triclinic C34H54Se2 (P-1) by LDA (remark: doubtful: it includes the strain energy of another functional's geometry) -> formation enthalpy -0.21 eV/atom
tetragonal Fe2InSi (P4/mmm), ferromagnetic order by LDA (remark: doubtful: it includes the strain energy of another functional's geometry) -> formation enthalpy -0.18 eV/atom
Li2TeBr6 (R-3) by MACE-MPA-0+D3(BJ) (machine-learned potential) -> formation enthalpy -1.21 eV/atom
monoclinic Cd4Pd6SnPb (C2/m) by PET-OMat-S (machine-learned potential) -> formation enthalpy -0.38 eV/atom
hexagonal Sc3RuIr2Ga3 (P-62m) by r²SCAN -> formation enthalpy -0.86 eV/atom
orthorhombic Hf5Pb (Cmmm) by PET-MAD-S 1.6 (machine-learned potential) -> formation enthalpy -0.07 eV/atom
PdAu5Cu4 (Cmmm) by PBEsol -> formation enthalpy -0.08 eV/atom
Ta3Hg (Pm-3n) by PET-MAD-S 1.6 (machine-learned potential) -> formation enthalpy 0.21 eV/atom
trigonal Pt3Ga2 (P-3m1) by r²SCAN -> formation enthalpy -0.48 eV/atom
Cu2CdSiSe2Te2 (Fmm2) by PET-OMAD-S (machine-learned potential) -> formation enthalpy -0.23 eV/atom
orthorhombic LaTaO4 (Pbca) by optB88-vdW (remark: doubtful: it includes the strain energy of another functional's geometry) -> formation enthalpy -3.55 eV/atom
rhombohedral Ca2MnBr6 (R-3) by r2SCAN+rVV10 -> formation enthalpy -2.14 eV/atom